Calculations on rock-salt lutetium monosulfide (Fm-3m) with PET-MAD-S 1.6 (machine-learned potential) yield a Hill shear modulus of 53.84 GPa, a VRH Young's modulus of 138.0 GPa, an elastic stiffness constant C11 of 266.0 GPa, an elastic stiffness constant C12 of 25.11 GPa, an elastic stiffness constant C44 of 29.24 GPa and a Poisson's ratio ν_H in the Hill approximation of 0.282.